Simulation summary

crystal; symmetry; case; theory; WF [eV]
Fe₇Al; No. 12; (22-1) face; r²SCAN; 4.8